Calculated properties

the reaction of [Pt(OH)4(H2O)2] with HSO4⁻ and H⁺ in water to give [Pt(SO4)(OH)2(H2O)3] and H2O (ligand, in any protonation state: sulfate) was studied in LC-ωPBE-D3(BJ)/SMD//B3LYP-D4 with no outer waters and a literature proton hydration energy (remark: not checked against measurements, and ωB97M-V/SMD's mean absolute error on binding constants is 9.3 log units), where its log10 equilibrium constant (25 °C) equals 7.3.

the equilibrium in water between reactants [Te(C3H2O4)(OH)5]⁻ + C3H4O4 and products [TeO(C3H3O4)2(OH)3]⁻ + H2O (ligand, in any protonation state: malonate) was studied in ωB97M-V/C-PCM//B3LYP-D4 with no outer waters (remark: not checked against measurements, and ωB97M-V/SMD's mean absolute error on binding constants is 9.3 log units), where its log10 equilibrium constant (25 °C) equals -6.1.

the substitution of C6H6O for H2O in aqueous [TiO(H2O)5]²⁺ to form [Ti(C6H5O)(OH)(H2O)4]²⁺ (ligand, in any protonation state: phenolate) was studied in r2SCAN-D4/SMD//B3LYP-D4 with no outer waters (remark: not checked against measurements, and ωB97M-V/SMD's mean absolute error on binding constants is 9.3 log units), where its log10 equilibrium constant (25 °C) equals 0.0.

the equilibrium [TaO(OH)4(H2O)]⁻ + C2H5NO2 ⇌ [TaO(C2H4NO2)(OH)3]⁻ + 2 H2O in aqueous solution (ligand, in any protonation state: acetohydroxamate) was studied in DLPNO-CCSD(T)/CBS//B3LYP-D4 plus ωB97M-V/SMD solvation with no outer waters (remark: not checked against measurements, and ωB97M-V/SMD's mean absolute error on binding constants is 9.3 log units), where its log10 equilibrium constant (25 °C) equals 9.7.

the reaction of [NbO(C6H5O2)(OH)2(H2O)] with C6H6O2 in water to give [Nb(C6H4O2)(C6H5O2)(OH)2(H2O)] and H2O (ligand, in any protonation state: catecholate) was studied in ωB97M-V/SMD//B3LYP-D4 with no outer waters (remark: not checked against measurements, and ωB97M-V/SMD's mean absolute error on binding constants is 9.3 log units), where its log10 equilibrium constant (25 °C) equals 1.1 and its Δ_rG° at 25 °C equals -6.1 kJ/mol.

Within ωB97M-V/SMD//B3LYP-D4 with no outer waters, the reaction of [TiO(OH)4]²⁻ with C6H6O in water to give [TiO(C6H5O)(OH)3]²⁻ and H2O (ligand, in any protonation state: phenolate) (remark: not checked against measurements, and ωB97M-V/SMD's mean absolute error on binding constants is 9.3 log units) is found to have a log10 equilibrium constant (25 °C) of 2.6 and a Δ_rG° at 25 °C of -14.9 kJ/mol.

Within ωB97M-V/SMD//B3LYP-D4 with no outer waters, the aqueous equilibrium [WO(OH)3(H2O)2] + C4H6O6 ⇌ [WO(C4H4O6)(OH)(H2O)] + 3 H2O (ligand, in any protonation state: L-tartrate) (remark: not checked against measurements, and ωB97M-V/SMD's mean absolute error on binding constants is 9.3 log units) is found to have a log10 equilibrium constant (25 °C) of 5.4 and a Δ_rG° at 25 °C of -30.9 kJ/mol.

Within PBE0-D3(BJ)/SMD//B3LYP-D4 with no outer waters, the equilibrium [TaO(OH)4(H2O)]⁻ + C2H6O2 ⇌ [Ta(C2H4O2)(OH)4]⁻ + 2 H2O in aqueous solution (ligand, in any protonation state: ethylene glycol) (remark: not checked against measurements, and ωB97M-V/SMD's mean absolute error on binding constants is 9.3 log units) is found to have a log10 equilibrium constant (25 °C) of 4.7.

Within ωB97M-V/SMD//B3LYP-D4 with 12 explicit outer waters plus a DLPNO-CCSD(T) correction found without them, the reaction of [Hf(OH)6]²⁻ with C2H5NO2 in water to give [Hf(C2H3NO2)(OH)4]²⁻ plus 2 H2O (ligand, in any protonation state: acetohydroxamate) (remark: not checked against measurements, and ωB97M-V/SMD's mean absolute error on binding constants is 2.5 log units; a structure keeps a stray imaginary mode) is found to have a log10 equilibrium constant (25 °C) of 8.0.

Within PBE0-D3(BJ)/SMD//B3LYP-D4 with no outer waters, the reaction of [Ge(C2H3O2)(OH)5]²⁻ with C2H4O2 in water to give [Ge(C2H3O2)2(OH)4]²⁻ and H2O (ligand, in any protonation state: acetate) (remark: not checked against measurements, and ωB97M-V/SMD's mean absolute error on binding constants is 9.3 log units) is found to have a log10 equilibrium constant (25 °C) of 4.1.

Within ωB97M-V/C-PCM//B3LYP-D4 with no outer waters, the formation of [Zr(C5H7O2)2(OH)2] from [Zr(C5H7O2)(OH)3(H2O)] and C5H8O2 in aqueous solution with release of 2 H2O (ligand, in any protonation state: acetylacetonate) (remark: not checked against measurements, and ωB97M-V/SMD's mean absolute error on binding constants is 9.3 log units) is found to have a log10 equilibrium constant (25 °C) of 6.2.

the aqueous equilibrium [MoO2(C2O4)(OH)(H2O)]⁻ + C2H2O4 ⇌ [MoO2(C2H2O4)(C2O4)(OH)]⁻ + H2O (ligand, in any protonation state: oxalate) was studied in PBE0-D3(BJ)/SMD//B3LYP-D4 with 12 explicit outer waters (remark: not checked against measurements, and ωB97M-V/SMD's mean absolute error on binding constants is 2.5 log units), where its log10 equilibrium constant (25 °C) equals -1.7.